Simulation summary

LaMg<sub>2</sub>Bi<sub>2</sub> (P-3m1, trigonal); r²SCAN+rVV10; ρλ along the worst axis 163 ×10⁻¹⁶ Ω m²
ordered RuTe<sub>1.5</sub>Se<sub>0.5</sub> (Pm, monoclinic); r²SCAN+rVV10; ρλ along the worst axis 118 ×10⁻¹⁶ Ω m²
BaCu<sub>2</sub>Ga<sub>5</sub> (Immm, orthorhombic); r²SCAN; ρλ along the worst axis 19.2 ×10⁻¹⁶ Ω m²
V<sub>5</sub>ZnAl<sub>4</sub> (P4/mmm, tetragonal); r²SCAN; ρλ along the worst axis 19.5 ×10⁻¹⁶ Ω m²
Ta<sub>4</sub>Nb<sub>3</sub> (R-3m, rhombohedral); r²SCAN; ρλ along the worst axis 5.07 ×10⁻¹⁶ Ω m²
VHgBr₃ (P1̄); r²SCAN+U+rVV10; ρλ along the worst axis 714 ×10⁻¹⁶ Ω m²; spin polarization of the current 20 %
La2CuZn (P4/mmm); r²SCAN; ρλ along the worst axis 13.3 ×10⁻¹⁶ Ω m²
La2In5Bi5 (C2/m); r²SCAN+rVV10; ρλ along the worst axis 55.6 ×10⁻¹⁶ Ω m²
Zr<sub>2</sub>CuGa<sub>3</sub> (Fmmm, orthorhombic); r²SCAN; ρλ along the worst axis 32.5 ×10⁻¹⁶ Ω m²
CaZr2Pd9 (P4/mmm); r²SCAN; ρλ along the worst axis 25.8 ×10⁻¹⁶ Ω m²
Sc<sub>2</sub>TiRh<sub>5</sub>Si<sub>2</sub> (P4/mbm, tetragonal); r²SCAN; ρλ along the worst axis 70.2 ×10⁻¹⁶ Ω m²
Zr<sub>3</sub>VCo<sub>8</sub> (R3m, rhombohedral); r²SCAN; ρλ along the worst axis 15.1 ×10⁻¹⁶ Ω m²; spin polarization of the current 10 %